With LAK on r²SCAN geometries, we obtain for an In atom (bonded to 6 O; to 5 O without the defect; 3.85 Å from the defect) at an O vacancy holding one H (charge +1; as H on metal; the missing O was bonded to 1 In and 3 Zn; nearest metals Zn at 1.9 Å, Zn at 2.0 Å, In at 2.3 Å, Zn at 2.4 Å and Zn at 3.1 Å) in amorphous InZnO_x (In/Zn = 1/3) (remark: such values missed their lab check, which had only other elements; a learned potential made the glass) a nuclear quadrupole interaction constant C_Q(¹¹⁵In) of 265 MHz.
With LAK on r²SCAN geometries, we obtain for an In atom (with a share of the trapped electrons; neighbours O at 2.14, 2.17, 2.28, 2.28 and 2.43 Å; nearest metal Zn at 2.78 Å; 1.8 Å from the defect) at an O vacancy (charge 0; the missing O was bonded to 2 In and 1 Zn; nearest metals In at 1.7 Å, Zn at 1.7 Å, In at 1.8 Å, Zn at 3.4 Å and Zn at 3.5 Å) in amorphous InZnO_x (In/Zn = 1/1) (remark: such values missed their lab check, which had only other elements; a learned potential made the glass) a nuclear quadrupole interaction constant C_Q(¹¹⁵In) of 219 MHz and a quadrupole asymmetry parameter η of 0.70.
With DFT-r2SCAN, we obtain for an In atom (bonded to 6 O; 3.89 Å from the defect) at an O vacancy holding one H (charge -1; as H on metal; the missing O was bonded to 3 In; nearest metals In at 2.1 Å, In at 2.1 Å, In at 2.2 Å, Ga at 3.3 Å and In at 3.3 Å) in a-InGaZnO (In:Ga:Zn = 2:1:2) (remark: such values missed their lab check, which had only other elements; a learned potential made the glass; metals trap two of the electrons, and in HSE06 such forms are almost never as stable as charge +1) a nuclear quadrupole interaction constant C_Q(¹¹⁵In) of 267 MHz and a quadrupole asymmetry parameter η of 0.42.
With LAK on r²SCAN geometries, we obtain for an In atom (bonded to 5 O at 2.08 to 2.26 Å) in amorphous InZnO_x (In/Zn = 5/1) (quenched structure 1, no defects) (remark: such values missed their lab check, which had only other elements; a learned potential made the glass) a nuclear quadrupole interaction constant C_Q(¹¹⁵In) of 292 MHz.
With LAK on r²SCAN geometries, we obtain for an In atom (bonded to 5 O; 3.33 Å from the defect) at an O vacancy holding two H (charge 0; as two H on metals; the missing O was bonded to 1 In and 3 Zn; nearest metals Zn at 1.9 Å, Zn at 1.9 Å, In at 2.1 Å, Zn at 2.2 Å and In at 3.6 Å) in amorphous In-Ga-Zn oxide (In:Ga:Zn = 5:1:6) (remark: such values missed their lab check, which had only other elements; a learned potential made the glass) a nuclear quadrupole interaction constant C_Q(¹¹⁵In) of -87 MHz.
With LAK on r²SCAN geometries, we obtain for an In atom (with a share of the trapped electrons; neighbours O at 2.14, 2.23, 2.24, 2.38 and 2.63 Å; nearest metal In at 2.80 Å; 5.23 Å from the defect) at an O vacancy holding one H (charge -1; as H on metal; the missing O was bonded to 2 In and 2 Ga; nearest metals Ga at 1.8 Å, Ga at 2.3 Å, In at 2.5 Å, Zn at 3.4 Å and In at 3.5 Å) in amorphous InGaZnO4 (cooled at 270 K/ps) (remark: such values missed their lab check, which had only other elements; a learned potential made the glass; the structure isn't a minimum in HSE06; it may ionize in a larger cell; metals trap two of the electrons, and in HSE06 such forms are almost never as stable as charge +1; includes a lasting rearrangement of the glass) a nuclear quadrupole interaction constant C_Q(¹¹⁵In) of -317 MHz and a quadrupole asymmetry parameter η of 0.73.
Calculations on an In atom (bonded to 6 O; 3.86 Å from the defect) at interstitial H (charge -1; as H on metal; nearest metals In at 1.9 Å, In at 2.0 Å, Zn at 2.5 Å, Ga at 2.7 Å and Zn at 3.1 Å) in amorphous In-Ga-Zn oxide (In:Ga:Zn = 2:2:1) with HSE06 on r²SCAN geometries (remark: such values missed their lab check, which had only other elements; a learned potential made the glass; usually not the lowest form at this charge; includes a lasting rearrangement of the glass) yield a nuclear quadrupole interaction constant C_Q(¹¹⁵In) of -181 MHz.
Calculations on an In atom (neighbours O at 2.08, 2.10, 2.20, 2.20, 2.22 and 2.35 Å; nearest metal Ga at 3.05 Å; 2.58 Å from the defect) at interstitial H (charge +1; as a hydroxyl; nearest metals Zn at 2.3 Å, In at 2.6 Å, In at 2.7 Å, In at 2.9 Å and In at 2.9 Å) in a-InGaZnO (In:Ga:Zn = 2:1:1) with LAK on r²SCAN geometries (remark: such values missed their lab check, which had only other elements; a learned potential made the glass) yield a nuclear quadrupole interaction constant C_Q(¹¹⁵In) of 260 MHz and a quadrupole asymmetry parameter η of 0.08.
Calculations on an In atom (bonded to 5 O; 3.52 Å from the defect) at an O vacancy holding two H (charge +2; as one H on metal and a hydroxyl; the missing O was bonded to 3 In; nearest metals In at 1.8 Å, In at 2.2 Å, In at 2.3 Å, In at 3.7 Å and In at 3.7 Å) in amorphous InGaO_x (In/Ga = 3/1) with DFT-r2SCAN (remark: such values missed their lab check, which had only other elements; a learned potential made the glass) yield a nuclear quadrupole interaction constant C_Q(¹¹⁵In) of -276 MHz and a quadrupole asymmetry parameter η of 0.21.
Calculations on an In atom (bonded to 5 O; to 6 O without the defect; 3.19 Å from the defect) at an O vacancy (charge +2; the missing O was bonded to 3 In and 1 Zn; nearest metals In at 2.3 Å, Zn at 2.5 Å, In at 2.7 Å, In at 3.2 Å and In at 3.3 Å) in amorphous InZnO_x (In/Zn = 1/2) with HSE06 on r²SCAN geometries (remark: such values missed their lab check, which had only other elements; a learned potential made the glass) yield a nuclear quadrupole interaction constant C_Q(¹¹⁵In) of 244 MHz.
With HSE06 on r²SCAN geometries, we obtain for an In atom (bonded to 5 O; 3.66 Å from the defect) at interstitial H (charge +1; as a hydroxyl; nearest metals Ga at 2.3 Å, Zn at 2.4 Å, Zn at 2.5 Å, Zn at 2.6 Å and In at 3.1 Å) in a-InGaZnO (In:Ga:Zn = 1:1:2) (remark: such values missed their lab check, which had only other elements; a learned potential made the glass; the sign means little, as η is near 1) a nuclear quadrupole interaction constant C_Q(¹¹⁵In) of 89 MHz.
Calculations on an In atom (bonded to 6 O; 3.95 Å from the defect) at an O vacancy holding one H (charge -1; as H on metal; the missing O was bonded to 2 In and 1 Ga; nearest metals In at 1.4 Å, In at 1.9 Å, Ga at 2.2 Å, In at 3.4 Å and In at 3.4 Å) in amorphous InGaO_x (In/Ga = 2/1) with LAK on r²SCAN geometries (remark: such values missed their lab check, which had only other elements; a learned potential made the glass; metals trap two of the electrons, and in HSE06 such forms are almost never as stable as charge +1; the sign means little, as η is near 1) yield a nuclear quadrupole interaction constant C_Q(¹¹⁵In) of 182 MHz.
With HSE06 on r²SCAN geometries, we obtain for an In atom (bonded to 6 O; 2.63 Å from the defect) at interstitial H (charge +1; as a hydroxyl; nearest metals Ga at 2.4 Å, Ga at 2.5 Å, In at 2.5 Å, In at 2.6 Å and Ga at 3.1 Å) in amorphous InGaO_x (In/Ga = 1/1) (remark: such values missed their lab check, which had only other elements; a learned potential made the glass) a nuclear quadrupole interaction constant C_Q(¹¹⁵In) of -263 MHz.
Calculations on an In atom (bonded to 4 O; 3.34 Å from the defect) at an O vacancy (charge +2; the missing O was bonded to 2 In and 2 Zn; nearest metals Zn at 2.3 Å, In at 2.5 Å, Zn at 2.6 Å, In at 3.1 Å and In at 3.3 Å) in amorphous In-Ga-Zn oxide (In:Ga:Zn = 4:2:3) with DFT-r2SCAN (remark: such values missed their lab check, which had only other elements; a learned potential made the glass) yield a nuclear quadrupole interaction constant C_Q(¹¹⁵In) of -337 MHz and a quadrupole asymmetry parameter η of 0.65.
Calculations on an In atom (with a share of the trapped electrons; neighbours O at 2.16, 2.23, 2.24, 2.31 and 2.34 Å; nearest metal In at 2.96 Å; 2.6 Å from the defect) at interstitial H (charge -1; as a hydroxyl; nearest metals Zn at 2.4 Å, Zn at 2.4 Å, In at 2.6 Å, In at 2.7 Å and In at 2.9 Å) in amorphous In-Ga-Zn oxide (In:Ga:Zn = 3:1:2) with DFT-r2SCAN (remark: such values missed their lab check, which had only other elements; a learned potential made the glass; the structure isn't a minimum in HSE06; it may ionize in a larger cell; metals trap two of the electrons, and in HSE06 such forms are almost never as stable as charge +1; includes a lasting rearrangement of the glass) yield a nuclear quadrupole interaction constant C_Q(¹¹⁵In) of -93 MHz and a quadrupole asymmetry parameter η of 0.78.
Calculations on an In atom (bonded to 6 O at 2.09 to 2.40 Å) in amorphous In-Ga-Zn oxide (In:Ga:Zn = 4:1:1) (defect-free, quenched sample 3) with DFT-r2SCAN (remark: such values missed their lab check, which had only other elements; a learned potential made the glass) yield a nuclear quadrupole interaction constant C_Q(¹¹⁵In) of -120 MHz and a quadrupole asymmetry parameter η of 0.73.
With DFT-r2SCAN, we obtain for an In atom (bonded to 6 O; 2.80 Å from the defect) at interstitial H (charge -1; as a hydroxyl; nearest metals Zn at 2.7 Å, In at 2.8 Å, In at 2.8 Å, In at 2.8 Å and Zn at 2.9 Å) in a-InGaZnO (In:Ga:Zn = 5:1:3) (remark: such values missed their lab check, which had only other elements; a learned potential made the glass; it may ionize in a larger cell; metals trap two of the electrons, and in HSE06 such forms are almost never as stable as charge +1; includes a lasting rearrangement of the glass) a nuclear quadrupole interaction constant C_Q(¹¹⁵In) of -300 MHz and a quadrupole asymmetry parameter η of 0.63.
Calculations on an In atom (bonded to 6 O at 2.15 to 2.32 Å) in a-InGaZnO (In:Ga:Zn = 10:1:1) (quenched structure 1, no defects) with r²SCAN with semicore states (remark: such values missed their lab check, which had only other elements; a learned potential made the glass; the sign means little, as η is near 1) yield a nuclear quadrupole interaction constant C_Q(¹¹⁵In) of -148 MHz.
With r²SCAN with semicore states, we obtain for an In atom (bonded to 6 O at 2.08 to 2.27 Å) in a-InGaZnO (In:Ga:Zn = 1:3:6) (quenched structure 2, no defects) (remark: such values missed their lab check, which had only other elements; a learned potential made the glass) a nuclear quadrupole interaction constant C_Q(¹¹⁵In) of -215 MHz.
Calculations on an In atom (neighbours O at 2.18, 2.19, 2.21, 2.23 and 2.34 Å; H at 1.86 Å; nearest metal Zn at 3.02 Å; 1.86 Å from the defect) at interstitial H (charge -1; as H on metal; nearest metals In at 1.9 Å, In at 2.1 Å, In at 2.9 Å, In at 3.2 Å and In at 3.7 Å) in amorphous In-Ga-Zn oxide (In:Ga:Zn = 3:1:1) with HSE06 on r²SCAN geometries (remark: such values missed their lab check, which had only other elements; a learned potential made the glass; usually not the lowest form at this charge; includes a lasting rearrangement of the glass; the sign means little, as η is near 1) yield a nuclear quadrupole interaction constant C_Q(¹¹⁵In) of -193 MHz and a quadrupole asymmetry parameter η of 0.94.
With LAK on r²SCAN geometries, we obtain for an In atom (bonded to 5 O; 3.67 Å from the defect) at an O vacancy (charge +2; the missing O was bonded to 4 In; nearest metals In at 2.2 Å, In at 2.5 Å, In at 2.9 Å, In at 3.0 Å and In at 3.6 Å) in In2O3 in the amorphous phase (remark: such values missed their lab check, which had only other elements; a learned potential made the glass) a nuclear quadrupole interaction constant C_Q(¹¹⁵In) of -136 MHz.
With r²SCAN with semicore states, we obtain for an In atom (bonded to 6 O at 2.08 to 2.32 Å) in a-InGaZnO (In:Ga:Zn = 2:1:3) (quenched structure 2, no defects) (remark: such values missed their lab check, which had only other elements; a learned potential made the glass) a nuclear quadrupole interaction constant C_Q(¹¹⁵In) of 211 MHz.
Calculations on an In atom (bonded to 6 O at 2.08 to 2.44 Å) in a-InGaZnO (In:Ga:Zn = 1:2:1) (quenched structure 2, no defects) with r²SCAN with semicore states (remark: such values missed their lab check, which had only other elements; a learned potential made the glass) yield a nuclear quadrupole interaction constant C_Q(¹¹⁵In) of 178 MHz.
With LAK on r²SCAN geometries, we obtain for an In atom (with a share of the trapped electrons; neighbours O at 2.16, 2.17 and 2.20 Å; nearest metal In at 3.33 Å; 1.71 Å from the defect) at an O vacancy (charge 0; the missing O was bonded to 3 In; nearest metals In at 1.7 Å, In at 1.8 Å, In at 2.8 Å, In at 3.3 Å and In at 3.7 Å) in amorphous InZnO_x (In/Zn = 2/1) (remark: such values missed their lab check, which had only other elements; a learned potential made the glass) a nuclear quadrupole interaction constant C_Q(¹¹⁵In) of -168 MHz and a quadrupole asymmetry parameter η of 0.54.